Q: What does LDA give for a substitutional Ti impurity at the Zr site in hexagonal ZrBr3 (space group #193) (substituted fraction x = 1/6) (remark: doubtful: the average over energy may be far from the value at the Fermi level itself, and can even change the other way)?
A: The mean density of states in a window of roughly ±0.4 eV centred on EF is 0.332 states/eV per atom and the spin polarization near EF is 26.84 %.

Q: What does HSE06 give for a neutral Ge vacancy (site 1 of 2) in tetragonal SiGe5N8 (space group #82) (28-atom supercell)?
A: The calculated highest occupied to lowest unoccupied eigenvalue gap is 1.468 eV, the total magnetization of the cell is 4 μ_B and the largest single-site spin moment (m_max) is 0.574 μ_B.

Q: What does LDA give for L12-ordered PtFe3 (remark: doubtful: it includes the strain energy of another functional's geometry)?
A: The ΔEf is 0.01 eV/atom.

In experiments on BiLi3 (Fm-3m), the band gap is 0.7 eV (thermal gap).
Task: estimate the HSE03 result for orthorhombic BiLi3 (space group #71).
Answer: calculated energy band gap 0.69 eV

Q: What does MACE-MPA-0+D3(BJ) (machine-learned potential) give for neutral Te on the Se site in a sheet of Al2TeSe (pure-element reservoirs, 36-atom supercell)?
A: The formation energy E_f is 0.57 eV.

As measured, TiO2 (P42/mnm) has a formation enthalpy of -218 kcal/mol (rutile, 298 K).
Q: What does RPBE give for rutile TiO2 (space group #136) (remark: doubtful: it includes the strain energy of another functional's geometry)?
A: The ΔEf is -2.77 eV/atom.

Task: estimate the GGA-PBE result for orthorhombic GaAlN2 (space group #31).
Answer: volume per atom 11.2 Å^3/atom

Task: estimate the GGA-PBE result for a substitutional Ag impurity at the Hg site in rhombohedral ZnHgC2O6 (space group #148) (substituted fraction x = 1/4).
Answer: calculated maximum bandgap in the neighbourhood of the Fermi energy 1.575 eV and calculated highest occupied to lowest unoccupied eigenvalue gap 0.000 eV